Computed values

According to r2SCAN+D3(BJ)-ATM, Mg3RhCu2 in P-3m1 has a density of states N(E) averaged over approximately E_F ± 0.4 eV of 0.393 states/eV per atom.